First-principles data

magnesium oxide in Fm-3m
functional: WC
remark: doubtful: it includes the strain energy of another functional's geometry
energy relative to the R-3m structure: -59.62 meV/atom

2H-Si0.5Ge0.5
functional: AM05
remark: doubtful: it includes the strain energy of another functional's geometry
energy relative to the R-3m structure: 15.60 meV/atom

ordered Mg0.75Zn0.25O in Cmmm
functional: r²SCAN
remark: doubtful: it includes the strain energy of another functional's geometry
energy relative to the R-3m structure: -2.31 meV/atom

silver cobalt oxide in P6_3mc
functional: MACE-MPA-0 (machine-learned potential)
energy relative to the R-3m structure: 5.42 meV/atom

simple cubic antimony, relaxed from Pm-3m
functional: PET-OMAD-S (machine-learned potential)
remark: doubtful: it includes the strain energy of another functional's geometry
energy relative to the R-3m structure: 0.05 meV/atom

FeCo in R-3m, starting prototype: CuPt
functional: EAM (force field)
energy relative to the R-3m structure: -7.18 meV/atom

lithium cobalt oxide in P4/mmm
functional: PET-OMat-S (machine-learned potential)
energy relative to the R-3m structure: 155.2 meV/atom

1T-tungsten disulfide
functional: PBE
remark: doubtful: it includes the strain energy of another functional's geometry
energy relative to the R-3m structure: 4.32 meV/atom

ordered Hf0.5Zr0.5O2 in Cmmm
functional: revTPSS
remark: doubtful: it includes the strain energy of another functional's geometry
energy relative to the R-3m structure: 12.14 meV/atom

AgAu in P-6m2
functional: SCAN
remark: doubtful: it includes the strain energy of another functional's geometry
energy relative to the R-3m structure: -21.02 meV/atom

CdCl2 in Fm-3m
functional: PET-OMAD-S+D3(BJ) (machine-learned potential)
energy relative to the R-3m structure: 183.3 meV/atom

rock-salt SiC in Fm-3m
functional: PET-MAD-S 1.6 (machine-learned potential)
remark: doubtful: it includes the strain energy of another functional's geometry
energy relative to the R-3m structure: -63.89 meV/atom

ordered Sn0.5Ge0.5 in P6_3/mmc
functional: LDA
remark: doubtful: it includes the strain energy of another functional's geometry
energy relative to the R-3m structure: 47.50 meV/atom

4H-germanium carbide in P6_3mc, initial structure: P63mc, variant 1
functional: TPSS
remark: doubtful: it includes the strain energy of another functional's geometry
energy relative to the R-3m structure: -109.8 meV/atom

Bi in P63/mmc
functional: PBEsol
remark: doubtful: it includes the strain energy of another functional's geometry
energy relative to the R-3m structure: 82.51 meV/atom

ordered Si0.5Sn0.5 in P6_3mc
functional: r²SCAN
remark: doubtful: it includes the strain energy of another functional's geometry
energy relative to the R-3m structure: -94.25 meV/atom